ilmenite modification of PrScO3, stress-free, space group R-3
functional: r2SCAN+rVV10
remark: not checked against measurements; the ilmenite-type cell's phonons weren't tested
average length of the bonds to praseodymium: 2.394 Å
effective number of nearest neighbors around Pr: 5.7
average length of the bonds to scandium: 2.130 Å
effective number of nearest neighbors around Sc: 5.9